Q: What does r2SCAN give for AuGe2Si21O48 (C2)?
A: The ΔE_f is -2.73 eV atom⁻¹.

Q: What does r2SCAN give for AuCdRbS2 (Pcca)?
A: The ΔE_f is -0.85 eV atom⁻¹.

Task: estimate the revTPSS result for ZnYGe (P6_3/mmc).
Answer: ΔE_f -0.77 eV atom⁻¹

Q: What does r²SCAN+rVV10 give for PdCu2Te6 (P2_1/c)?
A: The ΔE_f is -0.12 eV atom⁻¹.

Q: What does r²SCANh give for ZnAg2SiS4 (Pc)?
A: The ΔE_f is -0.65 eV atom⁻¹.

Task: estimate the r²SCAN+rVV10 result for Ru15ZnC64O64 (C2/m).
Answer: ΔE_f -0.67 eV atom⁻¹

Q: What does r²SCAN+rVV10 give for TiScTlO4 (P4/nmm)?
A: The ΔE_f is -2.92 eV atom⁻¹.

Q: What does r²SCAN+rVV10 give for Ag2SiSeS2 (Cmc21)?
A: The ΔE_f is -0.39 eV atom⁻¹.